Computed values

MnAl (manganese aluminum) [Pm3̄m, no. 221], Sn atom occupying a Mn lattice site (SnMn), 1 in 16
functional: r2SCAN
unit-cell parameter a: 3.054 angstrom
average bond length at the dopant site (8 nearest neighbors): 2.783 angstrom
relative change in mean atomic volume: 2.269 %

TiW₃ [R3̄m, no. 166], Re atom occupying a W lattice site (ReW), 1 in 24
functional: r2SCAN
substitutional energy: -0.64 eV

TiWSi [Pnma], neutral Si-on-W antisite, 24-atom cell
functional: r2SCAN+SOC
near-Fermi-level density of states (DOS, window half-width ≈ 0.4 eV): 0.438 states/eV per atom

Zr₆RuTe₂ [P31m, no. 157], I atom occupying a Te lattice site (ITe), 1 in 6
functional: r2SCAN
unit-cell parameter a: 7.882 angstrom
unit cell dimension c: 3.630 angstrom
average bond length at the dopant site (9 nearest neighbors): 3.028 angstrom
relative change in mean atomic volume: 0.103 %

NaAlI4 [I-4], Ga substituting for Al, 1 in 8
functional: LDA
substitutional energy: 0.83 eV

Pd₆NiCu [P4/mmm, no. 123], neutral Ni antisite on the Pd site (NiPd) (next to 2 Cu, 2 Ni and 8 Pd), 32-atom cell
functional: PBEsol
remark: doubtful
M_tot per cell: 6.807 μB

FeSi-type cobalt monosilicide, Nb atom occupying a Co lattice site (NbCo), 1 in 16
functional: WC
calculated electronic gap between occupied and empty levels: 0.000 eV

NpOS [P4/nmm, no. 129]
functional: r2SCAN
maximum local spin moment: 3.131 μB